| Crystal | Case | Functional | Remark | Result |
|---|---|---|---|---|
| bare W(110) | surface W atom (bonded to 10 W, and to C of the adsorbate; 0.1 Å below the adsorbate-free surface's top heavy atom; one of 2 alike) beside intact adsorbed RuCpEt(CO)2, coverage 0.88 per nm² | r2SCAN ΔSCF on r2SCAN+rVV10 geometries | its lab check passed, but had no case like this | W 4f7/2 binding energy (referenced to the Fermi level, calibrated to one measured line) 30.98 eV; ΔBE(W 4f7/2) vs. the substrate peak -0.41 eV; initial-state component of the W 4f7/2 binding energy shift with respect to the substrate line -0.35 eV; ΔBE_final(W 4f7/2) vs. substrate peak -0.06 eV |
| TiSi2(001) (Strukturbericht C54, clean surface) | W atom (bonded to 5 Cl, and to 2 Si and 2 Ti of the surface) of intact adsorbed WCl5, coverage 0.64 × 10¹⁴ cm⁻² | RPBE ΔSCF on r2SCAN+rVV10 geometries | its lab check passed, but had no case like this; the thin slab distorts; the surface is metastable, as it has a lower form; its calibration, in a metal, may not carry over; at best metastable, as a reacted form is lower; about the mean of a spin-split line; less sure for a transition metal in a compound | W 4f7/2 binding energy (referenced to the Fermi level, calibrated to one measured line) 31.72 eV |